With PBEsol, we obtain for CdMgSrN$_{2}$ [I4mm] (using the SrMgZnN$_{2}$ cell parameters) (remark: without LO-TO splitting) a highest zone-center phonon of 780 cm-1.

With r2SCAN, we obtain for zinc blende indium(III) phosphide ((110) in-plane biaxial strain of -1%) a lowest optical phonon at the zone centre (negative if imaginary) of 299.7 cm⁻¹.